Calculated properties

With r²SCAN, we obtain for an O atom (neighbours Ga at 1.87 Å (which has 4 O), Zn at 2.00 Å (5 O), In at 2.12 Å (5 O)) in a-InGaZnO (In:Ga:Zn = 1:3:2) (quenched sample no. 1, free of defects) (remark: not checked against measurements; a learned potential made the glass) an initial-state O 1s binding-energy shift (relative to its element's mean in the defect-free film) of 0.06 eV.
Calculations on an O atom (bonded to 2 Ga and 1 Zn; 3.53 Å from the defect) at interstitial H (charge -1; as a hydroxyl; nearest metals Zn at 2.4 Å, Zn at 2.5 Å, In at 2.7 Å, Zn at 2.8 Å and Zn at 3.3 Å) in a-InGaZnO (In:Ga:Zn = 1:1:2) with r²SCAN (remark: not checked against measurements; a learned potential made the glass; metals trap two of the electrons, and in HSE06 such forms are almost never as stable as charge +1; includes a lasting rearrangement of the glass; without the cell's charged background, about 0.2 eV higher per unit of positive charge; with the core hole its sign may differ) yield an initial-state O 1s binding-energy shift (relative to its element's mean in the defect-free film) of -0.52 eV and an initial-state O 1s binding-energy shift (relative to the same atom without the defect) of -0.16 eV.
Calculations on an O atom (bonded to 2 In and 1 Ga; 3.94 Å from the defect) at an O vacancy (charge 0; the missing O was bonded to 2 In and 1 Zn; nearest metals In at 1.8 Å, In at 1.8 Å, Zn at 2.9 Å, Zn at 3.4 Å and Ga at 3.6 Å) in amorphous InGaZnO4 with r²SCAN (remark: not checked against measurements; a learned potential made the glass; with the core hole its sign may differ) yield an initial-state O 1s binding-energy shift (relative to its element's mean in the defect-free film) of 0.01 eV and an initial-state O 1s binding-energy shift (relative to the same atom without the defect) of 0.08 eV.
Calculations on an O atom (bonded to 1 In, 1 Ga and 2 Zn; 3.59 Å from the defect) at interstitial H (charge -1; as H on metal; nearest metals In at 1.8 Å, In at 2.0 Å, Ga at 2.1 Å, In at 2.6 Å and In at 3.5 Å) in a-InGaZnO (In:Ga:Zn = 4:2:3) with r²SCAN (remark: not checked against measurements; a learned potential made the glass; usually not the lowest form at this charge; without the cell's charged background, about 0.2 eV higher per unit of positive charge; with the core hole its sign may differ) yield an initial-state O 1s binding-energy shift (relative to its element's mean in the defect-free film) of 0.25 eV and an initial-state O 1s binding-energy shift (relative to the same atom without the defect) of -0.01 eV.
Calculations on an O atom (neighbours Zn at 2.05 Å (which has 4 O), In at 2.15 Å (6 O), In at 2.21 Å (5 O), In at 2.27 Å (6 O); 2.4 Å from the defect) at an O vacancy (charge +2; the missing O was bonded to 4 In; nearest metals In at 2.2 Å, In at 2.4 Å, In at 2.4 Å, In at 2.4 Å and Zn at 3.6 Å) in a-InGaZnO (In:Ga:Zn = 5:1:3) with r²SCAN (remark: not checked against measurements; a learned potential made the glass; without the cell's charged background, about 0.2 eV higher per unit of positive charge; with the core hole its sign may differ) yield an initial-state O 1s binding-energy shift (relative to its element's mean in the defect-free film) of 0.42 eV and an initial-state O 1s binding-energy shift (relative to the same atom without the defect) of 0.72 eV.
With r²SCAN, we obtain for an O atom (bonded to 3 Zn; 3.82 Å from the defect) at an O vacancy holding two H (charge 0; as two H on metals; the missing O was bonded to 2 Ga and 1 Zn; nearest metals Ga at 1.7 Å, Zn at 1.9 Å, Ga at 2.9 Å, Zn at 3.4 Å and Zn at 3.6 Å) in a-GaZnO (Ga:Zn = 1:5) (remark: not checked against measurements; a learned potential made the glass; includes a lasting rearrangement of the glass; with the core hole its sign may differ) an initial-state O 1s binding-energy shift (relative to its element's mean in the defect-free film) of -0.95 eV and an initial-state O 1s binding-energy shift (relative to the same atom without the defect) of -0.59 eV.
Calculations on an O atom (bonded to 2 In and 1 Ga; to 3 In and 1 Ga without the defect; 3.12 Å from the defect) at an O vacancy (charge 0; the missing O was bonded to 3 In and 1 Ga; nearest metals In at 1.4 Å, Ga at 2.1 Å, In at 2.3 Å, In at 2.6 Å and Zn at 3.3 Å) in a-InGaZnO (In:Ga:Zn = 3:2:1) with r²SCAN (remark: not checked against measurements; a learned potential made the glass; it may ionize in a larger cell; with the core hole its sign may differ) yield an initial-state O 1s binding-energy shift (relative to its element's mean in the defect-free film) of -0.06 eV and an initial-state O 1s binding-energy shift (relative to the same atom without the defect) of -0.37 eV.
Calculations on an O atom (bonded to 3 In and 1 Zn; 3.88 Å from the defect) at interstitial H (charge -1; as H on metal; nearest metals In at 1.9 Å, Zn at 1.9 Å, Zn at 2.4 Å, In at 2.5 Å and Ga at 3.2 Å) in a-InGaZnO (In:Ga:Zn = 5:1:6) with r²SCAN (remark: not checked against measurements; a learned potential made the glass; usually not the lowest form at this charge; without the cell's charged background, about 0.2 eV higher per unit of positive charge; with the core hole its sign may differ) yield an initial-state O 1s binding-energy shift (relative to its element's mean in the defect-free film) of -0.38 eV and an initial-state O 1s binding-energy shift (relative to the same atom without the defect) of -0.19 eV.
With r²SCAN, we obtain for an O atom (bonded to 1 Ga and 2 Zn; to 2 Ga and 2 Zn without the defect; 3.99 Å from the defect) at interstitial H (charge -1; as a hydroxyl; nearest metals Ga at 2.5 Å, Ga at 2.5 Å, Zn at 2.9 Å, Ga at 3.0 Å and Ga at 3.2 Å) in amorphous Ga-Zn oxide (Ga:Zn = 2:1) (remark: not checked against measurements; a learned potential made the glass; metals trap two of the electrons, and in HSE06 such forms are almost never as stable as charge +1; includes a lasting rearrangement of the glass; without the cell's charged background, about 0.2 eV higher per unit of positive charge; with the core hole its sign may differ) an initial-state O 1s binding-energy shift (relative to its element's mean in the defect-free film) of -0.47 eV and an initial-state O 1s binding-energy shift (relative to the same atom without the defect) of -1.17 eV.
Calculations on an O atom (of a hydroxyl; neighbours Ga at 1.85 Å (which has 4 O), Zn at 1.97 Å (4 O); H at 1.010 Å; 1.01 Å from the defect) at interstitial H (charge -1; as a hydroxyl; nearest metals Zn at 2.4 Å, Ga at 2.4 Å, Zn at 2.4 Å, Zn at 2.7 Å and Zn at 2.7 Å) in a-GaZnO (Ga:Zn = 1:2) with r²SCAN (remark: not checked against measurements; a learned potential made the glass; metals trap two of the electrons, and in HSE06 such forms are almost never as stable as charge +1; without the cell's charged background, about 0.2 eV higher per unit of positive charge; with the core hole its sign may differ) yield an initial-state O 1s binding-energy shift (relative to its element's mean in the defect-free film) of 0.18 eV and an initial-state O 1s binding-energy shift (relative to the same atom without the defect) of 0.50 eV.
Calculations on an O atom (bonded to 1 In and 3 Zn; 3.24 Å from the defect) at interstitial H (charge -1; as a hydroxyl; nearest metals In at 2.7 Å, In at 2.7 Å, In at 2.9 Å, In at 3.1 Å and Zn at 3.1 Å) in a-InZnO (In:Zn = 1:1) with r²SCAN (remark: not checked against measurements; a learned potential made the glass; it may ionize in a larger cell; metals trap two of the electrons, and in HSE06 such forms are almost never as stable as charge +1; includes a lasting rearrangement of the glass; without the cell's charged background, about 0.2 eV higher per unit of positive charge; with the core hole its sign may differ) yield an initial-state O 1s binding-energy shift (relative to its element's mean in the defect-free film) of -0.02 eV and an initial-state O 1s binding-energy shift (relative to the same atom without the defect) of 0.01 eV.
With r²SCAN, we obtain for an O atom (bonded to 1 In, 1 Ga and 2 Zn; 3.24 Å from the defect) at interstitial H (charge +1; as a hydroxyl; nearest metals Zn at 2.3 Å, Zn at 2.5 Å, In at 2.7 Å, Ga at 2.9 Å and Ga at 3.0 Å) in a-InGaZnO (In:Ga:Zn = 2:2:1) (remark: not checked against measurements; a learned potential made the glass; includes a lasting rearrangement of the glass; without the cell's charged background, about 0.2 eV higher per unit of positive charge; with the core hole its sign may differ) an initial-state O 1s binding-energy shift (relative to its element's mean in the defect-free film) of 1.02 eV and an initial-state O 1s binding-energy shift (relative to the same atom without the defect) of 0.19 eV.
With r²SCAN, we obtain for an O atom (bonded to 1 In and 2 Ga; 3.27 Å from the defect) at an O vacancy holding two H (charge +2; as one H on metal and a hydroxyl; the missing O was bonded to 1 In and 2 Ga; nearest metals Ga at 1.6 Å, Ga at 2.0 Å, In at 2.6 Å, Ga at 3.2 Å and Ga at 3.3 Å) in a-InGaZnO (In:Ga:Zn = 1:4:1) (remark: not checked against measurements; a learned potential made the glass; without the cell's charged background, about 0.2 eV higher per unit of positive charge; with the core hole its sign may differ) an initial-state O 1s binding-energy shift (relative to its element's mean in the defect-free film) of 0.03 eV and an initial-state O 1s binding-energy shift (relative to the same atom without the defect) of 0.04 eV.
Calculations on an O atom (bonded to 2 Ga and 1 Zn; 2.60 Å from the defect) at an O vacancy (charge +2; the missing O was bonded to 2 In and 2 Zn; nearest metals Zn at 2.2 Å, In at 2.4 Å, In at 2.5 Å, Zn at 2.7 Å and Ga at 3.4 Å) in a-InGaZnO (In:Ga:Zn = 3:1:1) with r²SCAN (remark: not checked against measurements; a learned potential made the glass; without the cell's charged background, about 0.2 eV higher per unit of positive charge; with the core hole its sign may differ) yield an initial-state O 1s binding-energy shift (relative to its element's mean in the defect-free film) of 0.53 eV and an initial-state O 1s binding-energy shift (relative to the same atom without the defect) of 0.21 eV.
Calculations on an O atom (neighbours Ga at 1.87 Å (which has 4 O), Zn at 1.95 Å (4 O), Zn at 2.03 Å (5 O), Zn at 2.20 Å (5 O); 3.74 Å from the defect) at an O vacancy (charge +2; the missing O was bonded to 1 In, 1 Ga and 1 Zn; nearest metals Ga at 1.9 Å, In at 2.1 Å, Zn at 2.3 Å, Zn at 3.2 Å and Zn at 3.3 Å) in a-InGaZnO (In:Ga:Zn = 1:1:4) with r²SCAN (remark: not checked against measurements; a learned potential made the glass; includes a lasting rearrangement of the glass; without the cell's charged background, about 0.2 eV higher per unit of positive charge; with the core hole its sign may differ) yield an initial-state O 1s binding-energy shift (relative to its element's mean in the defect-free film) of 0.66 eV and an initial-state O 1s binding-energy shift (relative to the same atom without the defect) of 0.88 eV.
Calculations on an O atom (bonded to 3 Ga; 2.75 Å from the defect) at an O vacancy holding two H (charge 0; as two H on metals; the missing O was bonded to 3 Ga; nearest metals Ga at 1.8 Å, Ga at 1.8 Å, Ga at 2.5 Å, Ga at 3.1 Å and Ga at 3.5 Å) in Ga2O3 (amorphous) with r²SCAN (remark: not checked against measurements; a learned potential made the glass; with the core hole its sign may differ) yield an initial-state O 1s binding-energy shift (relative to its element's mean in the defect-free film) of 0.49 eV and an initial-state O 1s binding-energy shift (relative to the same atom without the defect) of 0.29 eV.
With r²SCAN, we obtain for an O atom (bonded to 3 In and 1 Zn; 3.39 Å from the defect) at an O vacancy (charge 0; the missing O was bonded to 1 In, 1 Ga and 2 Zn; nearest metals Ga at 1.7 Å, Zn at 1.8 Å, Zn at 1.9 Å, In at 2.6 Å and Ga at 3.3 Å) in a-InGaZnO (In:Ga:Zn = 3:1:2) (remark: not checked against measurements; a learned potential made the glass; with the core hole its sign may differ) an initial-state O 1s binding-energy shift (relative to its element's mean in the defect-free film) of 0.27 eV and an initial-state O 1s binding-energy shift (relative to the same atom without the defect) of 0.04 eV.
With r²SCAN, we obtain for an O atom (bonded to 1 In, 1 Ga and 2 Zn; 3.88 Å from the defect) at interstitial H (charge +1; as a hydroxyl; nearest metals Zn at 2.2 Å, Ga at 2.4 Å, Zn at 2.4 Å, In at 2.6 Å and In at 2.8 Å) in a-InGaZnO (In:Ga:Zn = 2:1:1) (remark: not checked against measurements; a learned potential made the glass; without the cell's charged background, about 0.2 eV higher per unit of positive charge; with the core hole its sign may differ) an initial-state O 1s binding-energy shift (relative to its element's mean in the defect-free film) of 0.39 eV and an initial-state O 1s binding-energy shift (relative to the same atom without the defect) of 0.05 eV.
Calculations on an O atom (bonded to 3 Ga; 3.84 Å from the defect) at interstitial H (charge -1; as a hydroxyl; nearest metals In at 2.6 Å, In at 2.8 Å, Ga at 2.9 Å, Ga at 3.0 Å and Ga at 3.4 Å) in amorphous In-Ga oxide (In:Ga = 1:2) with r²SCAN (remark: not checked against measurements; a learned potential made the glass; metals trap two of the electrons, and in HSE06 such forms are almost never as stable as charge +1; without the cell's charged background, about 0.2 eV higher per unit of positive charge; with the core hole its sign may differ) yield an initial-state O 1s binding-energy shift (relative to its element's mean in the defect-free film) of -0.48 eV and an initial-state O 1s binding-energy shift (relative to the same atom without the defect) of -0.03 eV.
Calculations on an O atom (bonded to 1 In and 3 Zn; 2.86 Å from the defect) at an O vacancy holding one H (charge +1; as H on metal; the missing O was bonded to 4 Zn; nearest metals Zn at 1.8 Å, Zn at 1.8 Å, Zn at 2.4 Å, Zn at 2.9 Å and Zn at 3.1 Å) in amorphous In-Zn oxide (In:Zn = 1:5) with r²SCAN (remark: not checked against measurements; a learned potential made the glass; without the cell's charged background, about 0.2 eV higher per unit of positive charge; with the core hole its sign may differ) yield an initial-state O 1s binding-energy shift (relative to its element's mean in the defect-free film) of 0.28 eV and an initial-state O 1s binding-energy shift (relative to the same atom without the defect) of -0.37 eV.
Calculations on an O atom (bonded to 1 In and 3 Zn; 2.64 Å from the defect) (the higher in shift of 2 such) at an O vacancy holding one H (charge -1; as H on metal; the missing O was bonded to 2 In and 2 Zn; nearest metals Zn at 1.9 Å, Zn at 2.0 Å, In at 2.2 Å, In at 2.4 Å and Zn at 3.3 Å) in a-InZnO (In:Zn = 1:2) with r²SCAN (remark: not checked against measurements; a learned potential made the glass; it may ionize in a larger cell; metals trap two of the electrons, and in HSE06 such forms are almost never as stable as charge +1; without the cell's charged background, about 0.2 eV higher per unit of positive charge; with the core hole its sign may differ) yield an initial-state O 1s binding-energy shift (relative to its element's mean in the defect-free film) of -0.03 eV and an initial-state O 1s binding-energy shift (relative to the same atom without the defect) of -0.10 eV.
Calculations on an O atom (bonded to 4 Zn; 2.98 Å from the defect) at an O vacancy (charge 0; the missing O was bonded to 1 In, 2 Ga and 1 Zn; nearest metals Ga at 1.7 Å, Ga at 1.7 Å, Zn at 1.8 Å, In at 2.7 Å and Ga at 3.2 Å) in a-InGaZnO (In:Ga:Zn = 1:3:6) with r²SCAN (remark: not checked against measurements; a learned potential made the glass; with the core hole its sign may differ) yield an initial-state O 1s binding-energy shift (relative to its element's mean in the defect-free film) of 0.52 eV and an initial-state O 1s binding-energy shift (relative to the same atom without the defect) of 0.08 eV.
Calculations on an O atom (bonded to 3 In and 1 Zn; 2.81 Å from the defect) (the higher in shift of 2 such) at an O vacancy holding one H (charge +1; as H on metal; the missing O was bonded to 4 In; nearest metals In at 2.2 Å, In at 2.3 Å, In at 2.5 Å, In at 2.7 Å and Zn at 2.9 Å) in amorphous In-Zn oxide (In:Zn = 5:1) with r²SCAN (remark: not checked against measurements; a learned potential made the glass; without the cell's charged background, about 0.2 eV higher per unit of positive charge; with the core hole its sign may differ) yield an initial-state O 1s binding-energy shift (relative to its element's mean in the defect-free film) of 0.45 eV and an initial-state O 1s binding-energy shift (relative to the same atom without the defect) of 0.07 eV.